Computed values

With HSE06 hybrid DFT, we obtain for the (01-12) surface of TlLuSe2 (R-3m) (ending in Se over TlLu, from the bulk band edges) an electron affinity of 3.8 eV.